First-principles data

| crystal | symmetry | system | theory | remark | CO adsorption energy (RPBE) [eV] |
|---|---|---|---|---|---|
| Ta$_9$Au$_2$(0001) surface | #166 | - | RPBE | - | -2.06 |
| ZrTaN(0 0 1) surface | #123 | - | RPBE | - | -0.56 |
| NaTi$_3$O$_2$N$_2$(0001) surface | #166 | slab: large | RPBE | - | -0.43 |
| Ti$_3$WAl$_2$Si$_6$(0 0 1) surface | #8 | - | RPBE | - | -1.03 |
| Pt$_3$Ga$_5$Ge(0001) surface | #156 | - | RPBE | - | -0.40 |
| NiAs-type PtBi(11$\bar{2}$0) surface | - | - | RPBE | - | -0.85 |
| Lu$_2$Hf$_2$ZrC$_2$N$_3$(0 0 1) surface | #139 | slab: large | RPBE | - | -0.43 |
| LiNiAu$_6$(1 1 1) surface | #225 | - | RPBE | - | -1.23 |
| Nb$_4$N$_5$(0 0 1) surface | #87 | slab: large | RPBE | - | -0.67 |
| LaAgPd$_5$ThS$_8$(1 0 0) surface | #25 | - | RPBE | relaxed again to a volume 8% larger than its try's | -1.07 |
| LaAg$_5$(10$\bar{1}$1) surface | #191 | - | RPBE | relaxed again to a volume 15% larger than its try's | -0.59 |
| Ti$_3$ON$_3$(1 0 0) surface | #217 | - | RPBE | - | -0.27 |
| Bi$_4$As$_3$Se(1 0 0) surface | #6 | - | RPBE | relaxed again to a volume 9% larger than its try's | -0.01 |
| Zr$_3$Si$_2$AsS$_3$(0 0 1) surface | #59 | slab: large | RPBE | - | -0.09 |
| Ta$_6$In$_3$C$_4$(0001) surface | #160 | - | RPBE | - | -0.01 |
| La$_2$Ir(0001) surface | #166 | slab: large | RPBE | - | -0.68 |